Simulation summary

compound, symmetry, case, functional, remark, result
wurtzite AlN, P63mc, "Li on Al's site next to Sc on Al's site, charge 0, spin 1, about Cs symmetry, nucleus: N with 4 Al at 1.88 to 1.90 Å, 2.92 Å from the atom with the most spin, mean of 2 alike", HSE06 hybrid DFT, -, isotropic ¹⁴N hyperfine coupling a 1.34 MHz; axial ¹⁴N hyperfine coupling b (A∥ = a + 2b) 1.14 MHz; quadrupole coupling eQVzz/h of ¹⁴N 0.10 MHz; net spin on the atom (in its Voronoi cell) 0.038 electrons; net s spin on the atom (in its PAW sphere) 0.002 electrons; net p spin on the atom (in its PAW sphere) 0.029 electrons
Al₈Mo₃, C2/m, "native Mo interstitial, cell with β = 101°", PBEsol + transition-state theory with r²SCAN vibrations, the same calculation in r2SCAN missed its lab check on diffusion in compounds; its lowest form is Mo on Al's site plus Al interstitial; a lower path may exist; the path runs obliquely to this direction, log10 of the defect's own diffusion coefficient in cm²/s at 300 °C (along c) -11.5
hydroxylated α-Al₂O₃(0001) surface bearing 5.1 terminal OH and 5.1 bridging OH per nm², -, "reaction O-H* + WF6 → O-WF5* + HF (first ligand exchange), 1.37 nm² cell", r²SCAN+rVV10, -, length of the new W-O bond in the product 1.80 Å
"OH-terminated α-quartz SiO₂(0001) (geminal silanols, 9.7 OH/nm²)", -, "etch step (*O)SiF3 + SF4(g) → *OSF3 + SiF4(g) (SF4 breaking the last Si-O back bond; once the site has reacted with 1 HF), 1.44 nm² cell", HSE06-D3(BJ)//r²SCAN+rVV10 with a ωB97M-V cluster correction, r2SCAN+rVV10 missed its lab check on barriers; the saddle may be that of another motion, "activation barrier (from an intermediate) 1.81 eV; transition-state energy (relative to the separated reactants) 1.49 eV; reverse barrier (from an intermediate) 1.14 eV; overall barrier (largest rise from any state to a later one, desorption included) 1.81 eV"
Ga3AlP4, P-43m, "Hf on Al's site, an ordered alloy, with the pure elements as reservoirs", r²SCAN with HSE06 band edges, not checked against measurements, formation energy with Fermi level in mid gap 1.01 eV; most stable charge with Fermi level in mid gap 1 e
ruthenium aluminide (RuAl), Pm-3m, "Mn_Al–Mn_Al defect pair, CsCl type structure, 108-site supercell, 5.18 Å apart, on lattice sites 5.17 Å apart, sharing 1 host neighbour, parallel moments", r2SCAN meta-GGA, not checked against measurements, energy of another magnetic state above this one (with antiparallel moments) 0.047 eV
"Ta₂O₅ (amorphous, OH surface density 4.7/nm²)", -, "etch step HF(g) → F (on 1 Ta) + H (on 1 OH) (HF splitting its H-F bond, starting over Ta and O), 1.27 nm² cell", HSE06-D3(BJ)//r²SCAN+rVV10, "not checked against measurements; one patch of a glass that a learned potential made; the surface is metastable, as it has a lower form", activation barrier (from the adsorbed state) 0.54 eV; transition-state energy (relative to the separated reactants) -0.41 eV; reverse barrier 0.17 eV
a-In-Zn-O (cation ratio In:Zn = 2:1), -, "O atom (bonded to 1 In and 2 Zn; to 2 In and 2 Zn without the defect; 2.11 Å from the defect) at an O vacancy holding two H (charge 0; as two H on metals; the missing O was bonded to 1 In and 2 Zn; nearest metals Zn at 2.0 Å, In at 2.1 Å, Zn at 2.3 Å, In at 3.4 Å and In at 3.4 Å)", r2SCAN meta-GGA, not checked against measurements; a learned potential made the glass; with the core hole its sign may differ, initial-state O 1s binding-energy shift (relative to its element's mean in the defect-free film) -0.57 eV; initial-state O 1s binding-energy shift (relative to the same atom without the defect) -0.52 eV
Si(110) slab with H atoms on the remaining surface sites, -, "band of the Si-H stretch of SiH bonded to Ge and two Si (one mode per cell) beside the reacting site before the step Si2H6(g) → Si2H5* + H* (at two bonded surface atoms (bare Si and bare Ge)), 1.3 nm² cell", r²SCAN+rVV10, -, harmonic wavenumber 2131 cm-1; anharmonic wavenumber (Morse estimate) 2050 cm-1; harmonic wavenumber with D in place of H 1532 cm-1
tungsten (W), Im-3m, "random substitution of tungsten by molybdenum, 12.0 per 100 lattice sites", DFT (PBEsol), -, density of states at the Fermi level 0.46 states/(eV atom)
uncovered Rh(111) surface, -, "reaction OMe* → H2C=O* + H* (ligand's decomposition on a metal; following MeOH → OMe* + H), 0.99 nm² cell", transition-state theory on rev-vdW-DF2//r²SCAN+rVV10, its electronic state is in doubt; r2SCAN+rVV10's magnetism here may be an artefact, log10 of the rate constant of crossing the barrier in s⁻¹ (100 °C) 6.5; log10 of the rate constant of crossing the barrier in s⁻¹ (200 °C) 7.8; log10 of the rate constant of crossing the barrier in s⁻¹ (300 °C) 8.6; log10 of the rate constant of crossing the barrier in s⁻¹ (400 °C) 9.2
F at the Σ11 (332)[1-10] symmetric tilt grain boundary of fcc Cu, -, one solute atom per 1.20 nm², DFT (PBEsol), only its sign in r2SCAN was checked against measurements, Rice-Wang change in the work of separation per solute atom (negative if embrittling) (solute left where the cleavage finds it) -0.98 eV
rock-salt MgO with 2 Zn for Mg in 16 formula units, -, "one quasi-random cell, stress-free, space group Fmmm, pseudocubic axes a ≤ b ≤ c", r²SCAN+rVV10, not checked against measurements, lattice constant a 4.196 Å; lattice constant b 4.197 Å; lattice constant c 4.197 Å; volume per formula unit 18.47 Å³
"aqueous cleavage of the Si-O bond of Si-OH at a corner of the cage Si4O6, whose other corners bear H (a cluster model of SiO2) by water", -, "3 further explicit waters, in pure water, associative path", ωB97M-V/C-PCM//B3LYP-D4, "this method missed its lab check; in ωB97M-V/SMD it lies below a neighboring minimum, so is no barrier from that side", "Gibbs energy of the second transition state relative to the separated reactants (H transfer, 25 °C) 46.7 kJ/mol; Gibbs energy of the third transition state relative to the separated reactants (H transfer, 25 °C) 47.5 kJ/mol"
amorphous In-Ga-Zn-O (In:Ga:Zn = 1:1:4), -, "Zn atom (bonded to 5 O; 3.86 Å from the defect) at an O vacancy holding one H (charge +1; as H on metal; the missing O was bonded to 2 In and 2 Zn; nearest metals In at 1.9 Å, Zn at 2.0 Å, Zn at 2.2 Å, In at 3.0 Å and Ga at 3.0 Å)", r2SCAN meta-GGA, such values missed their lab check; a learned potential made the glass, quadrupole coupling C_Q of ⁶⁷Zn -30.0 MHz; field-gradient asymmetry η 0.78
amorphous In-Ga-Zn-O (In:Ga:Zn = 4:1:1), -, "O atom (bonded to 2 In and 1 Ga; 2.71 Å from the defect) at an O vacancy holding two H (charge +2; as one H on metal and a hydroxyl; the missing O was bonded to 4 In; nearest metals In at 2.1 Å, In at 2.3 Å, In at 2.5 Å, In at 2.6 Å and Ga at 3.3 Å)", r2SCAN meta-GGA, "not checked against measurements; a learned potential made the glass; without the cell's charged background, about 0.2 eV higher per unit of positive charge; with the core hole its sign may differ", initial-state O 1s binding-energy shift (relative to its element's mean in the defect-free film) 0.53 eV; initial-state O 1s binding-energy shift (relative to the same atom without the defect) 0.18 eV
the gas-phase dissociative ionization e⁻ + WO2(NMe2)2 → WO2(NMe2) + NMe2⁺ (rearranged) + 2 e⁻, -, -, B2GP-PLYP-D3(BJ)//ωB97X-D3(BJ), not checked against measurements, thermochemical threshold energy at 0 K 9.73 eV
model 2 of the amorphous SiO₂/amorphous InGaZnO₄ heterostructure, -, "added N atom (bonded to 1 Ga at 1.91 Å, 2 Zn at 1.93 to 2.02 Å and 1 In at 2.09 Å; 2.2 Å into the amorphous InGaZnO4 from the interface) at an O vacancy with 2 N in place of 2 O beside it (charge 0; 1.3 Å into the amorphous InGaZnO4 from the interface) in a stack", HSE06 ΔSCF, atoms' shifts narrowly missed their lab check; one small model of the interface; includes a wider rearrangement of the stack; atoms move off their sites, "core-level N 1s binding energy (from the valence band maximum of amorphous InGaZnO4, calibrated to one measured line) 394.50 eV"
CH₃CNHCH₃/CoSi₂(110) with mixed Co/Si termination, -, -, rev-vdW-DF2, -, net Bader charge on the adsorbate -0.58 e; work function change on adsorption (one adsorbate per 1.21 nm²) -0.96 eV; highest harmonic wavenumber of the adsorbate 3191 cm-1
cobalt diffusion along the (11-23)[1-100] symmetric tilt grain boundary in hexagonal close-packed ruthenium, -, -, RPBE, the same calculation in r2SCAN missed its lab check, activation energy including any defect formation (along [1-100]) 1.54 eV
clean (10-10) face of GaN, -, "reaction GaCl3(g) → GaCl2* + Cl* (dissociative adsorption; GaCl2 goes to the Ga atom and Cl to the N atom) at two top atoms that face each other across a trough (bare Ga and bare N), 1.32 nm² cell", r²SCAN+rVV10, not checked against measurements, adsorption energy before reaction (negative if bound) -3.25 eV
Ta₃N₅ glass, -, "reaction Ta-N + CH3OH → Ta-OCH3 + H-N of one molecule with one Ta-N bond, at one 2.09 Å bond picked as typical, with the attacked Ta bonded to 5 N, and the leaving N to 4 Ta at angles of 97°, 99° and 148° to the bond", rev-vdW-DF2 on r²SCAN+rVV10 geometries, the same calculation in r2SCAN+rVV10 missed its lab check on reaction energies; a learned potential made the glass; other bonds change too; the search is unsure in glasses with a metal; the molecule splits at another bond first; the attacked bond doesn't fully break, "reaction energy (from the free gas and the empty glass, negative if favourable) 2.54 eV"
ZB gallium arsenide, -, "H–S defect pair (Hᵢ–S_{As}), net spin 0 μB at charge +2 and 1 μB at charge +1, in a metastable form at charge +1", DD-r²SCAN, one charge is never the lowest (negative U); the pair isn't bound at some charges, mass-weighted displacement ΔQ between the charge states (+2/+1) 2.94 amu^½ Å; largest displacement of an atom between the charge states (+2/+1) 0.21 Å
O diffusing outward at the Si-terminated (112) surface of MoSi₂ (tetragonal), -, "the most weakly bound atom of an adsorbed layer of 9.7 O atoms/nm² (8 per cell), with the others left on the surface, from its most stable site up to 2.15 Å deep to that on the surface", RPBE + harmonic transition-state theory on rescaled rev-vdW-DF2 geometries and vibrations, "not checked against measurements; the layer reconstructs the surface, and other reconstructions may be lower; a whole plane shifted sideways, so it may depend on the slab's size; metastable, as a structure with a displaced host atom lies over 1 eV lower", log10 of the rate constant in s⁻¹ (200 °C) 9.9; log10 of the rate constant in s⁻¹ (300 °C) 10.4; log10 of the rate constant in s⁻¹ (400 °C) 10.8
monoclinic HfO2, P21/c, "S on O's site next to a vacancy of O, on the O site with 3 Hf neighbours at a mean 2.08 Å and the O site with 3 Hf neighbours at a mean 2.08 Å, net spin 1 μB at charge +3 and 0 μB at charge +2, in a metastable form at charge +3", r2SCAN meta-GGA, it has rearranged away from the named sites; one charge is never the lowest (negative U); such values missed their lab check, "effective phonon energy (charge +3, along the +3/+2 configuration coordinate) 23 meV; relaxation energy (charge +2, from the geometry of charge +3) 1.07 eV; Huang Rhys factor (charge +2, from the geometry of charge +3) 33; effective phonon energy (charge +2, along the +3/+2 configuration coordinate) 27 meV; emission width at 0 K (electron capture at charge +3) 0.51 eV"
amorphous phase of InGaZnO₄ (3 K/ps quench), -, "O atom (bonded to 2 In and 1 Zn; to 3 In and 1 Zn without the defect; 3.69 Å from the defect) at an O vacancy holding one H (charge -1; as H on metal; the missing O was bonded to 2 In and 2 Zn; nearest metals In at 1.7 Å, Zn at 1.9 Å, In at 2.1 Å, Zn at 2.4 Å and Ga at 3.4 Å)", LAK on r²SCAN geometries, "such values missed their lab check; a learned potential made the glass; it may ionize in a larger cell; metals trap two of the electrons, and in HSE06 such forms are almost never as stable as charge +1", quadrupole coupling C_Q of ¹⁷O 4.36 MHz
gaseous Cr(CO)4(OH2), -, name: aquatetracarbonylchromium, ωB97X-D3(BJ), -, shortest Cr-C distance (center to ligand) 1.835 Å; longest Cr-C distance (center to ligand) 1.899 Å; Cr-O distance (center to ligand) 2.114 Å; smallest C-Cr-C angle 87 degrees; largest C-Cr-C angle 171 degrees; smallest C-Cr-O angle 94 degrees
dimolybdenum carbide (Mo₂C), Pbcn, "titanium impurity atoms dissolved, rich limits set by the pure elements or spontaneous vacancies, ignoring other compounds", PBEsol on r²SCAN geometries, the same calculation in r2SCAN missed its lab check, "equilibrium activation energy of diffusion by Mo vacancies, from its most stable site (Mo-rich) 5.70 eV; equilibrium activation energy of diffusion by Mo vacancies, from its most stable site (C-rich) 5.40 eV"
gaseous Ru(O2CH)2, -, name: bis(formato)ruthenium, binary-encounter-Bethe (BEB) theory on G0W0 levels//ωB97X-D3(BJ), not checked against measurements, total electron-impact ionization cross section at 10 eV 0.115 Å²; total electron-impact ionization cross section at 12 eV 0.662 Å²; total electron-impact ionization cross section at 15 eV 2.24 Å²; total electron-impact ionization cross section at 20 eV 5.24 Å²; total electron-impact ionization cross section at 30 eV 9.98 Å²; total electron-impact ionization cross section at 50 eV 14.4 Å²
"Ir(acac)(CO)₂(a) → Ir(CO)₂(a) + acac(a) on Zn-covered Ir(111), 15.5 Zn per nm²", -, "1.61 nm² cell, acac: acetylacetonate", harmonic transition-state theory on RPBE//rev-vdW-DF2, "DFT didn't follow the whole path; may be too fast, as any rise to the separated fragments isn't counted; the reactant is unbound in this method, so this means little", log10 of the forward rate constant in s⁻¹ (200 °C) -3.8; log10 of the forward rate constant in s⁻¹ (300 °C) -0.9; log10 of the forward rate constant in s⁻¹ (400 °C) 1.1
fluorinated ZnO(10-10) (wurtzite) with F at 11.9 per nm², -, "O atom (bonded to H and C, and to Zn of the surface; donating an H bond to O) of intact adsorbed MeOH, coverage 0.75 per nm²", r²SCAN+rVV10, "the surface is metastable, as it has a lower form", bond length O-H 1.00 Å; bond length O-C 1.44 Å; bond length O-Zn (to the surface) 2.02 Å; hydrogen-bond length from H to its acceptor (donated to O) 1.61 Å; height above the adsorbate-free surface's top heavy atom 0.0 Å
glassy GaF₃, -, "ligand transfer F* + Hacac → acac* + HF, which hands acac to a top Ga atom (originally bonded to 5 F), 1.39 nm² cell", r²SCAN+rVV10, not checked against measurements; one site of one small amorphous model; other bonds change too, "reaction energy (from the separated reactants to the adsorbed products, before desorption) -1.20 eV"